{"compound": "SiOCH model surface of methylated a-SiO₂ (2.8 Si-CH₃/nm², 1.4 OH/nm²)", "system": "dicarbonyl(cyclopentadienyl)(ethyl)ruthenium adsorbed on a full inhibitor layer of (dimethylamino)trimethylsilane (bound by SiMe3(NMe2) + H* → SiC3H9* + C2H7N; 0.7 per nm²), 1.45 nm² slab cell, gas phase at 10 Pa", "method": "transition-state theory on optB88-vdW//r2SCAN+rVV10", "remark": "not checked against measurements; one patch of a glass that a learned potential made; the slab may have a lower form; with estimated vibrations", "log10 of the fractional coverage of physisorbed or chemisorbed intact molecules in equilibrium with the gas at 250 °C, not counting reactions": -6.8}